First-principles data

| formula | space group | system | functional | density of states within about 0.4 eV of the Fermi level [states/eV per atom] |
|---|---|---|---|---|
| rhombohedral MnV3Zr2 | R-3m | niobium substitutional on zirconium (Nb_{Zr}), on 1 of 8 sublattice sites | HSE | 0.777 |
| LaInAl | P31m | - | HISS | 0.455 |
| tetragonal Mo3Ta2 | P4/mmm | niobium substitutional on molybdenum (NbMo) (site 2 of 4), x_Nb = 16.7% | HISS | 0.605 |
| Mo5Al3 | C2/c | Ti substituting for Mo (14-fold site), 1 in 20 | r²SCAN | 0.542 |